| crystal | space group | theory | result |
|---|---|---|---|
| LiScPt | Cmcm | BEEF-vdW | formation enthalpy -0.84 eV per atom |
| LiTi5N6 | #12 | GGA-PBEsol | incompressibility 267 GPa |
| SrGe3Si4 | #164 | r²SCAN | atomic volume 22.6 Å³ per atom |
| K5InS4 | #61 | r2SCAN+rVV10 | modulus of rigidity (G) 5 GPa; modulus of elasticity in tension 13 GPa |